Calculated properties

PET-OMat-S (machine-learned potential) run on NiPdFe₂B₂ (space group No. 8) finished: softest optical mode frequency at q = 0 (negative if unstable) = 93.05 1/cm
DFT (PBE) run on ordered Ge₀.₇₅Si₀.₂₅ (space group No. 160) finished: softest optical mode frequency at q = 0 (negative if unstable) = 68.72 1/cm
SevenNet-l3i5 (machine-learned potential) run on ordered Hg₀.₅Zn₀.₅Se₀.₅Te₀.₅ (space group No. 160), biaxially strained by -3% in the (101̄0) plane finished: softest optical mode frequency at q = 0 (negative if unstable) = 25.60 1/cm
DFT (LDA) run on TaYO₄ (space group No. 13) finished: softest optical mode frequency at q = 0 (negative if unstable) = 124.2 1/cm
DFT (LDA) run on ordered In₀.₅Ga₀.₅N (space group No. 156), applied [0001]–[11̄00] shear of +2.4% finished: softest optical mode frequency at q = 0 (negative if unstable) = 105.9 1/cm
MACE-MPA-0 (machine-learned potential) run on SnGeTe2 (space group R-3m), +1.2% biaxial strain in the (0001) plane finished: softest optical mode frequency at q = 0 (negative if unstable) = -48.90 1/cm
PET-OMat-S (machine-learned potential) run on Al₆GaSb₇ (space group No. 119) finished: softest optical mode frequency at q = 0 (negative if unstable) = 38.82 1/cm
GFN1-xTB (tight binding) run on GeSi₂ (space group No. 164), biaxially strained by +3.6% in the (0001) plane finished: softest optical mode frequency at q = 0 (negative if unstable) = 62.69 1/cm